First-principles data

At the HSEsol level, a (0001) film of MgSnO3 (magnesium tin oxide) (approximately 10 Å thick) shows an ionization potential of 7.39 eV. At the LDA level, a sheet of Bi2 Mn1 S2 Te2 [R3m] (layer number N = 1) (remark: doubtful: the gap is so narrow that the bands may be crossed or inverted) shows a calculated band gap of 0.11 eV.